Compound	Space group	Theory	Result
UDyCa2O6	R3	r2SCAN+U	magnitude of the U spin magnetic moment with spin-orbit coupling, excluding 4f moments 0.89 μ_B; net spin magnetic moment with spin-orbit coupling, excluding 4f moments 0.95 μB per formula unit
Nd2CuS2O14Te2	P-1	r2SCAN+U	magnitude of the Cu spin magnetic moment with spin-orbit coupling, excluding 4f moments 0.75 μ_B
Cs2Pr2PaS6	C2/m	r2SCAN+rVV10	magnitude of the Pa spin magnetic moment with spin-orbit coupling, excluding 4f moments 0.86 μ_B; net spin magnetic moment with spin-orbit coupling, excluding 4f moments 0.95 μB per formula unit
Os2DyK3O9	P-3m1	r²SCAN	magnitude of the Os spin magnetic moment with spin-orbit coupling, excluding 4f moments 0.31 μ_B
NaSmCoWO6	P21	r2SCAN+U	magnitude of the Co spin magnetic moment with spin-orbit coupling, excluding 4f moments 2.62 μ_B
CoSmSb3	Pbcm	r²SCAN	magnitude of the Co spin magnetic moment with spin-orbit coupling, excluding 4f moments 0.22 μ_B
PuNd3Pr2N6	C2/m	r²SCAN	magnitude of the Pu spin magnetic moment with spin-orbit coupling, excluding 4f moments 3.87 μ_B; net spin magnetic moment with spin-orbit coupling, excluding 4f moments 4.36 μB per formula unit
TbPuPBr2	P3m1	r2SCAN+rVV10	magnitude of the Pu spin magnetic moment with spin-orbit coupling, excluding 4f moments 4.71 μ_B; net spin magnetic moment with spin-orbit coupling, excluding 4f moments 5.37 μB per formula unit